First-principles data

CdHgTe2 (cadmium mercury telluride) [P3m1], under an applied pressure of 4 GPa
functional: MACE-MPA-0+D3(BJ) (machine-learned potential)
remark: without LO-TO splitting
highest optical phonon frequency at Γ: 162 1/cm